Computed values

According to rev-vdW-DF2, O2 adsorbed on Ir(211) precovered with 1.6 hfac per nm² (1.82 nm² cell, hfac: hexafluoroacetylacetonate) has a minimum adsorbate–surface O–Ir distance of 1.92 angstrom and an adsorbate O–O bond length of 1.45 angstrom.